Calculated properties

Crystal	Method	Remark	Result
CCHOH adsorbed on Ru(0001)	r2SCAN+rVV10//rev-vdW-DF2	the same calculation in rev-vdW-DF2 missed its lab check	formation energy (against CH4(g), H2O(g) and H2(g)) 2.06 eV
CF₂/Mo(110)	RPBE//rev-vdW-DF2	the same calculation in rev-vdW-DF2 missed its lab check; some starts fell apart, so it may be short-lived	formation energy (against HF(g), CH4(g) and H2(g)) 2.95 eV